Simulation summary

Within HSE06, Bi2WO6 in Aea2 (+2% biaxial strain in the (100) plane, other dimensions held) is found to have an electron effective mass of 1.03 mₑ.
Within PET-MAD-S 1.6 (machine-learned potential), PbNbS3 in Pm-3m is found to have a formation energy per atom of -0.75 eV per atom.
Within r²SCAN+D3(BJ), C18H12N4 in P-1 is found to have an electron effective mass of 1.37 mₑ.
Within PBEsol, BaAu5 in P6/mmm is found to have a lowest zone-center optical phonon frequency (negative if imaginary) of 29.83 1/cm.
Within LDA, Mn2AgSnS4 in I-42m is found to have an average DOS within approximately ±0.2 eV of the Fermi level of 0.543 states/eV per atom and a largest local spin magnetic moment μ_spin of 3.557 μ_B.
Mg6CuGa2 in P-62m was studied in MS1, where its atomic volume equals 19.3 A^3/atom.
C5H11NO5 in Cc (at 4 GPa) was studied in r²SCAN+D3(BJ)-ATM, where its calculated min. direct gap equals 5.357 eV.
ordered YTa0.5Nb0.5O4 in P2 was studied in MACE-MPA-0+D3(BJ) (machine-learned potential), where its formation energy per atom equals -3.40 eV per atom.
Within SevenNet-l3i5 (machine-learned potential), Au2MgZn in P4/mmm (remark: without LO-TO splitting) is found to have a highest optical phonon frequency at Γ of 233 1/cm.
CaAu2Se4 in I41/a (at 1 GPa) was studied in HSE06, where its calculated min. direct gap equals 0.781 eV and its 50th-percentile optical transition energy equals 2.994 eV.
Ta5W2 in R-3m was studied in PBEsol, where its average DOS within approximately ±0.2 eV of the Fermi level equals 0.969 states/eV per atom.
NiIr7 in I4/mmm was studied in SG4, where its c33 equals 583.8 GPa, its c44 equals 240.4 GPa, its Poisson's ratio (Voigt–Reuss–Hill average) equals 0.265, its longitudinal sound velocity v_l (polycrystalline) equals 5.517 km/s, its transverse acoustic velocity v_T in polycrystalline form equals 3.122 km/s and its θ_D^el equals 432.1 K.
Within PET-OMat-S (machine-learned potential), Mn2HfZr2S8 in C2/m is found to have an atomic volume of 21.7 A^3/atom.
CsICl6 in R-3 was studied in mBJ (remark: doubtful), where its electron effective mass equals 2.04 mₑ.
K2NiF4-type Ca2GeO4 was studied in MS0, where its strong-absorption onset (α = 10 μm⁻¹) equals 5.191 eV, its reflectance R at λ = 589 nm equals 10.18 %, its 589 nm refractive index equals 1.937, its k (589 nm) equals 0.000, its 193 nm refractive index equals 2.455 and its k (193 nm) equals 0.381.
ordered Nb2Al0.5Ga0.5 in Cmmm was studied in r²SCAN, where its reflectance R at λ = 589 nm equals 53.53 %, its 589 nm refractive index equals 3.752, its k (589 nm) equals 3.117, its 193 nm refractive index equals 1.482 and its k (193 nm) equals 2.568.